Simulation summary

Calculations on the reaction W-O + H2 → W-H + H-O of one molecule with one W-O bond in WO3 in the amorphous state (at a typical 1.69 Å W–O bond, attacked W bonded to 5 O, leaving O bonded to 1 W) with r2SCAN on r2SCAN+rVV10 geometries (remark: the same calculation in r2SCAN+rVV10 missed its lab check on reaction energies; a learned potential made the glass; its cells are open ones, with large voids; the search is unsure in glasses with a metal; reducing the cations instead may be far more favourable; the attacked bond doesn't fully break) yield an energy of reaction from the separated gas molecule and glass, negative when energetically favored of 1.00 eV.
With HSE, we obtain for Ca on Al's site in GaAl3P4 [P-43m] (an ordered alloy) (remark: a further charge may be stable; not checked against measurements) a most positive stable charge state of 0.00 e and a minimum stable charge state of -1 e.